Simulation summary

compound  symmetry  system  functional  remark  avg. NN distance at the Ge site (4 neighbors) [Å]
Ge₂CO₆  C222  with the lattice vectors of Si₂CO₆  PBE  doubtful  1.720
GeSi5  C2/m  -  PBEsol  -  2.394